Simulation summary

According to LAK with a full core hole on r2SCAN geometries, an O atom (of a hydroxyl; neighbours Ga at 1.86 Å (which has 4 O), Ga at 1.93 Å (4 O); H at 0.997 Å; 1.0 Å from the defect) at interstitial H (charge +1; as a hydroxyl; nearest metals Ga at 2.4 Å, Ga at 2.5 Å, Zn at 2.9 Å, Zn at 3.1 Å and Ga at 3.2 Å) in a-InGaZnO<sub>4</sub> (low density, 5.24 g/cc) (spectrum broadened by 1 eV, photon energies calibrated using the experimental ZnO peak) (remark: not checked against measurements; a learned potential made the glass) has a peak cross-section of the O K-edge absorption (1st of 2 peaks) of 1.46 Mb and a peak cross-section of the O K-edge absorption (2nd of 2 peaks) of 0.47 Mb.